We ran harmonic transition-state theory on rev-vdW-DF2 on the loss of one Cl atom from adsorbed MoO2Cl2 to the Mo(110) surface, leaving MoO2Cl* and Cl*, at an oxygen precoverage of 6.2 atoms per nm² (A = 1.12 nm²) (remark: this method missed its lab check on clean surfaces' barriers; the layer rearranges into a higher form than its reference, and a lower one may exist; an adsorbed state may be short-lived; it may split as it lands; no saddle, and the path may rise further; may be too fast, as any rise to the separated fragments isn't counted) and found that its log10 of the forward rate constant in s⁻¹ (200 °C) is 12.3, its log10 of the forward rate constant in s⁻¹ (300 °C) is 12.4 and its log10 of the forward rate constant in s⁻¹ (400 °C) is 12.4.

We ran harmonic transition-state theory on optB88-vdW//rev-vdW-DF2 on the reaction Ru(CH2CHCHCH2)* + O* → Ru* + CH2CHCHCH2O* on Ru(10-15) (remark: the same calculation in rev-vdW-DF2 missed its lab check on barriers; an earlier saddle may be higher) and found that its log10 of the forward rate constant in s⁻¹ (200 °C, per site at unit coverages) is -11.7, its log10 of the forward rate constant in s⁻¹ (300 °C, per site at unit coverages) is -7.4, its log10 of the forward rate constant in s⁻¹ (400 °C, per site at unit coverages) is -4.4 and its log10 of the backward rate constant in s⁻¹ (300 °C, per site at unit coverages) is 2.2.

When the reaction cyclo[CH(O)CHCH2CH2CHCH]* → chd* + O* on Ir(211) (chd: 1,3-cyclohexadiene) is calculated with harmonic transition-state theory on r2SCAN+rVV10//rev-vdW-DF2 (remark: the same calculation in rev-vdW-DF2 missed its lab check on barriers), the log10 of the forward rate constant in s⁻¹ (200 °C) is 3.6, the log10 of the forward rate constant in s⁻¹ (300 °C) is 5.3, the log10 of the forward rate constant in s⁻¹ (400 °C) is 6.4 and the log10 of the backward rate constant in s⁻¹ (300 °C, per site at unit coverages) is -10.2.

We ran harmonic transition-state theory on rev-vdW-DF2 on the reaction CHCO* → CH* + CO* on Co(0001) (remark: this method missed its lab check on barriers) and found that its log10 of the forward rate constant in s⁻¹ (200 °C) is 8.9, its log10 of the forward rate constant in s⁻¹ (300 °C) is 9.7, its log10 of the forward rate constant in s⁻¹ (400 °C) is 10.2 and its log10 of the backward rate constant in s⁻¹ (300 °C, per site at unit coverages) is 4.5.

When the decomposition of surface-bound CH2OH to surface-bound CHOH and hydrogen adatom on Rh(111) is calculated with harmonic transition-state theory on rev-vdW-DF2 (remark: this method missed its lab check on barriers), the log10 of the forward rate constant in s⁻¹ (200 °C) is 10.1, the log10 of the forward rate constant in s⁻¹ (300 °C) is 10.6, the log10 of the forward rate constant in s⁻¹ (400 °C) is 10.9 and the log10 of the backward rate constant in s⁻¹ (300 °C, per site at unit coverages) is 7.1.